Crystal	Space group	System	Method	Remark	b(⁹¹Zr) (axial hf coupling, A∥ = a + 2b) [MHz]
ordered Hf$_{0.5}$Zr$_{0.5}$O$_2$	Pc	Si at the Hf position adjacent to Sc at the Hf position, polar orthorhombic phase, Hf and Zr in alternate (001) planes, charge 0, spin 1/2, about C1 symmetry, nucleus: Zr with 7 O at 2.04 to 2.34 Å, 3.53 Å from the atom with the most spin	HSE06	a lower, rearranged state exists; the isotropic part lacks core polarization	-0.18
monoclinic ZrO2	P21/c	N on O's site next to Sr on Zr's site, charge +2, spin 1/2, on the O site with 3 Zr at a mean 2.09 Å, about C1 symmetry, nucleus: Zr with 6 O at 2.07 to 2.20 Å and 1 N at 2.41 Å, 2.41 Å from the atom with the most spin	DD-PBE0 on HSE06 geometries	the isotropic part lacks core polarization	0.67